Calculated properties

- a (100) superlattice of rutile TiO2 and SnO2, 5 and 1 cation planes in turn, stress-free, space group P2/m, the ideal rutile cell's axes: r²SCAN+rVV10 (remark: not checked against measurements; the rutile cell can't hold a distortion that may lower it) a-axis lattice constant 4.618 Å, lattice parameter b 4.610 Å, c 2.991 Å, volume per f.u. 31.84 Å^3
- the gas-phase dissociative ionization e⁻ + N2O → N2⁺ + O + 2 e⁻, parent molecule: nitrous oxide: CCSD(T)//ωB97X-D3(BJ) thermochemical threshold at 0 K 17.12 eV
- a-Al$_{2}$O$_{3}$ with a surface OH coverage of 7.2 per nm², MoO2Cl2 adsorbed on a full inhibitor layer of bis(dimethylamino)dimethylsilane (bound by SiMe2(NMe2)2 + H* → SiC4H12N* + C2H7N; 1.8 per nm²), less one molecule per cell,, lateral cell area: 1.11 nm²: transition-state theory on ωB97M-V//r²SCAN+rVV10 (remark: not checked against measurements; one patch of a glass that a learned potential made; the slab has a lower form; with estimated vibrations) Arrhenius parameter E$_{a}$ of molecular desorption at 400 °C 1.38 eV, log10 of the molecular desorption rate constant in s⁻¹ at 250 °C 4.4, log10 of the molecular desorption rate constant in s⁻¹ at 400 °C 7.4, log10 of the molecular desorption rate constant in s⁻¹ at 550 °C 9.3
- polar orthorhombic (Pca21) Hf0.5Zr0.5O2 with Al on 3.12% of the cation sites and F on 1.56% of the anion sites, stress-free, one quasi-random Zr16Hf15AlO63F cell, uniform polarization reversal through the tetragonal structure: HSE06 on r²SCAN+rVV10 geometries (remark: not checked against measurements) ferroelectric switching barrier 49.3 meV per formula unit